Calculated properties

According to r2SCAN+rVV10, Mg₂LaSb₂ (space group I4/mmm, no. 139) has a resistivity times mean free path along worst axis of 48.7 ×10⁻¹⁶ Ω m².

According to r²SCAN, Au₃Pd₂Mg (space group P1̄, no. 2) has a field gradient Vzz (Mg) of -0.43 ×10²¹ V/m², a field gradient's asymmetry (Mg) of 0.25, a quadrupole coupling size (Mg) of 2.07 MHz and a highest NQR line (Mg) of 0.612 MHz.

According to r²SCAN, Zr₃Hf₂YN₆ (space group C2/m, no. 12) has an electrons per atom (filled shells, Y 4d) of 1.7, a band centre from the Fermi level (filled shells, Y 4d) of -4.30 eV, an electrons per atom (filled shells, Hf 5d) of 2.3, a band centre from the Fermi level (filled shells, Hf 5d) of -4.77 eV, an electrons per atom (filled shells, Zr 4d) of 2.5 and a band centre from the Fermi level (filled shells, Zr 4d) of -4.11 eV.

At the r²SCAN level, ZrTi5Zn4 (space group P4/mmm) shows an electrons per atom (filled shells, Zr 4d) of 3.3, a band centre from the Fermi level (filled shells, Zr 4d) of -1.48 eV, an electrons per atom (filled shells, Ti 3d) of 3.1, a band centre from the Fermi level (filled shells, Ti 3d) of -1.33 eV, an electrons per atom (filled shells, Zn 3d) of 9.9 and a band centre from the Fermi level (filled shells, Zn 3d) of -7.32 eV.

At the r²SCAN level, BaSiO3 (space group P21/c) shows a mean Bader charge (Ba) of 1.64 e, a mean Bader charge (Si) of 3.30 e and a mean Bader charge (O) of -1.65 e.

According to r²SCAN, BaLa8Ir5 (space group C2/m) has a states at Fermi level with spin-orbit coupling of 0.73 per eV per atom.

At the r²SCAN level, PtPd₈As₂ (space group C2/m, no. 12) shows a unscreened plasma energy of free electrons of 3.43 eV, a least unscreened plasma energy over polarisations of 2.97 eV, a plasmonic quality −ε1/ε2 at 633 nm of 0.39, a sunlight absorbed by an opaque piece of 35 %, a daylight through a 10 nm film of 24 % and a width of hyperbolic range of 0.00 eV.

According to r²SCAN, VBaN₃ (space group P2₁/m, no. 11) has an interband ε2 (3 eV) of 11 and an interband ε2 (5 eV) of 4.1.

At the r2SCAN+U+rVV10 level, MoNaKBr₆ (space group P3̄1c, no. 163) shows an energy of formation of -1.17 eV per atom.

At the r²SCAN level, Ga₃NiSr (space group Cmcm, no. 63) shows a resistivity times mean free path along worst axis of 22.4 ×10⁻¹⁶ Ω m².

At the r²SCAN level, Ga₃NiSc₆ (space group P2₁/m, no. 11) shows a nearest neighbours (Sc–Ni) of 2.50 Å and a nearest neighbours (Sc–Ga) of 2.68 Å.

At the r2SCAN+rVV10 level, Na3Y2AcTe6 (space group C2/m) shows an electrons per atom (filled shells, Te 5p) of 4.8 and a band centre from the valence band top (filled shells, Te 5p) of -1.58 eV.

At the r2SCAN+U level, Sr2Ca2Bi2Cu3O10 (space group I4/mmm) shows a net moment of 0.00 μB per atom.

According to r²SCAN, AlMnV₆ (space group Pm3̄, no. 200) has an interband ε2 (3 eV) of 21 and an interband ε2 (5 eV) of 9.3.

According to r²SCAN, CoMg₂La (space group Cmcm, no. 63) has an energy of formation of 0.01 eV per atom.

At the r²SCAN level, In₆AgY (space group Cmmm, no. 65) shows a reflectance (450 nm) of 75 %, a reflectance (550 nm) of 77 %, a reflectance (633 nm) of 78 % and a reflectance (650 nm) of 79 %.